| compound | space group | method | result |
|---|---|---|---|
| Nb3WSe8 | Cm | rVV10 | volume 22 Å³/atom |
| tetragonal Na<sub>4</sub>NpO<sub>5</sub> | I4/m | DD-RSH-CAM | computed gap between filled and empty levels 6.156 eV; largest spin moment on one atom 1.178 μB |